First-principles data

formula	method	harmonic volumetric heat capacity at 298 K (r2SCAN+U) [MJ/(m³·K)]
beta′-LiNiPO4	derived from harmonic phonons (r2SCAN+U, with PBEsol+U's Born charges)	2.89